{"compound": "(101) face of α-cristobalite (SiO2) bearing 4.9 single silanols (≡Si–OH) per square nanometre", "system": "reaction Ga-O-H* + Zr(NMe2)4 → Ga-O-Zr(NMe2)3* + HNMe2 (next cycle's ligand exchange; following O-H* + GaMe3 → O-GaMe2* + CH4 and then O-GaMe2* + H2O → O-GaMe(OH)* + CH4 and then O-GaMe(OH)* + H2O → O-Ga(OH)2* + CH4; the grafted Ga is bonded to one O and one OH of the surface), 1.63 nm² cell", "method": "RPBE//r2SCAN+rVV10", "remark": "not checked against measurements; includes a rearrangement of the surface; the starting surface has a lower form", "initial-state adsorption energy ΔE_ads (negative if energetically favourable) [eV]": -0.58}